Task: estimate the r2SCAN+rVV10 result for a full inhibitor layer of butylamine (bound by BuNH2 → C4H10N* + ½ H2) on bare W(110) surface (A = 1.48 nm², θ = 6.1 molecules nm⁻²) (remark: this form may be reached only by further steps).
Answer: mean N-W bond length to the surface 2.20 Å, mean Bader charge summed over the atoms of a molecule's largest adsorbed fragment -0.59 e and change in the cell's dipole moment from the uninhibited surface (positive if its positive end points outward) 1.90 e Å